PtAu3 (space group P-6m2), (11-20) surface, 5.6 Å film by HISS (remark: doubtful: it includes the strain energy of another functional's geometry) => surface energy 1.3 J/m²
Co6Ga5Al (010) surface (space group Cmmm, orthorhombic), 18.1 Å film by DFT-r2SCAN => surface energy 1.7 J/m²
Pt2ZnSi2 (space group C2/m), (110) surface, 4.1 Å film by DFT-HSE06 (remark: doubtful: it includes the strain energy of another functional's geometry) => surface energy 1.4 J/m²
LaPt2Ga (11-20) surface (space group P6_3/mmc, hexagonal), 10.9 Å film by HISS (remark: doubtful: it includes the strain energy of another functional's geometry) => surface energy 1.3 J/m²
Ti2Ga5 (100) surface (space group P4/mbm, tetragonal), 13.6 Å film by DFT-PBEsol => surface energy 1.7 J/m²
Ru2CoAl3 (space group P4/mmm), (101) surface, 13.9 Å film by SevenNet-l3i5 (machine-learned potential) => surface energy 2.4 J/m²
Pt2Al3 (space group P-3m1), (11-20) surface, 4.2 Å film by DFT-PBEsol => surface energy 1.6 J/m²
Sc5RhIn4 (space group P4/mmm), (110) surface, 8.9 Å film by DFT-HSE06 (remark: doubtful: it includes the strain energy of another functional's geometry) => surface energy 1.2 J/m²